Simulation summary

Hf on Al's site in theta-Al2O3 (space group C2/m) (on the Al site with 6 O neighbours at a mean 1.93 Å, net spin 1 μB at charge 0 and 0 μB at charge -1) was studied in HISS (remark: such values missed their lab check), where its relaxation energy (charge 0, from the geometry of charge -1) equals 1.86 eV, its Huang Rhys factor (charge 0, from the geometry of charge -1) equals 55, its effective phonon energy (charge 0, along the 0/-1 configuration coordinate) equals 29 meV, its relaxation energy (charge -1, from the geometry of charge 0) equals 1.92 eV, its Huang Rhys factor (charge -1, from the geometry of charge 0) equals 37 and its effective phonon energy (charge -1, along the 0/-1 configuration coordinate) equals 46 meV.